Calculated properties

Within r2SCAN+rVV10, Hg2As3Cl (C2/c, monoclinic) is found to have a Cl 3p-band center vs. VBM (occupied states) of -1.98 eV.

MnW2Se2S4 (Pc) was studied in r2SCAN+rVV10, where its single-crystal elastic constant C46 equals -4.9 GPa.

Within r2SCAN, Li3TbSc2Se6 (C2/m, monoclinic) is found to have an E_form of -1.87 eV per atom.

La2GeTe (R-3m, rhombohedral) was studied in r2SCAN+rVV10, where its wavelength of the reflectance dip equals 620 nm and its minimum reflectance of the dip equals 29 %.

Within r2SCAN, LiSiB6 (Cmce, orthorhombic) is found to have a VB1–VB2 splitting of 0.00 eV.

Within r2SCAN, BaLa4In5 (P4/mmm, tetragonal) is found to have a bulk modulus B_0 of 44 GPa.

Within r2SCAN+rVV10, K3Ag2Br7 (I4/mmm, tetragonal) is found to have a luminous transmittance T_lum for a 10 nm thin film of 91 %, a width of the photon-energy range with hyperbolic dispersion of 0.41 eV and a mean ε2 over 800–2500 nm (interband only, no Drude term) of 6.2.

Within r2SCAN, Ca4Ru2O9 (P21/c, monoclinic) is found to have a single-crystal elastic constant C11 of 205 GPa, a single-crystal elastic constant C12 of 111 GPa, a single-crystal elastic constant C13 of 98.5 GPa, a single-crystal elastic constant C22 of 253 GPa, a single-crystal elastic constant C23 of 98.0 GPa and a single-crystal elastic constant C33 of 228 GPa.

Within r2SCAN, CsGeON (Pca21, orthorhombic) is found to have a conduction-band effective mass of 0.35 m₀.

Within r2SCAN, Ba2InRuO6 (P-3m1, trigonal) is found to have a separation of the two highest valence bands in the VBM spin channel of 0.10 eV.

V4O5F7 (P1, triclinic) was studied in r2SCAN+U shifted to the HSE06 gap, where its principal refractive index at 589 nm (43° from a) equals 1.69, its n(589 nm) at 27° from c equals 2.05 and its principal refractive index at 589 nm (47° from b) equals 2.25.

Within r2SCAN, YScN2 (P4/mmm) is found to have an in-plane electron effective mass m*_ab of 0.24 m₀ and an electron effective mass along [001] of 0.25 m₀.